DFT results

With r2SCAN+rVV10, we obtain for PH3 adsorbed on bare β-Si3N4(0001) (coverage 0.67 per nm², intact) (remark: the surface is metastable, as it has a lower form; at best metastable, as a reacted form is lower in r2SCAN+rVV10) a minimum P-Si distance between adsorbate P and surface Si of 2.33 Å and a largest P-H bond length change, adsorbed minus free molecule of -0.026 Å.

With rev-vdW-DF2, we obtain for PF2 surface species on a NiSi2(111) slab with silicon termination a nearest surface Si distance from adsorbate P of 2.34 Å and a d(F–P) in the adsorbate of 1.62 Å.

With rev-vdW-DF2, we obtain for PH adsorbed on Ru/Si-terminated CsCl-type RuSi(110) a nearest surface Si distance from adsorbate P of 2.25 Å, a nearest surface Ru distance from adsorbate P of 2.38 Å, a nearest surface Ru distance from adsorbate H of 1.77 Å and a d(P–H) in the adsorbate of 1.64 Å.

With rev-vdW-DF2, we obtain for PF3 on Ni/Si-terminated NiSi(111) with 13.0 preadsorbed Si atoms per nm² (1.54 nm² surface supercell) (remark: the search may have missed a lower arrangement of the layer) a nearest surface Si distance from adsorbate P of 2.60 Å and a d_max(F-P) within the adsorbate of 1.62 Å.

Calculations on PH surface species on a Mo3Si(110) slab with silicon termination with rev-vdW-DF2 yield a nearest surface Si distance from adsorbate P of 2.22 Å, a nearest surface Mo distance from adsorbate P of 2.50 Å, a nearest surface Mo distance from adsorbate H of 1.94 Å and a d(P–H) in the adsorbate of 1.58 Å.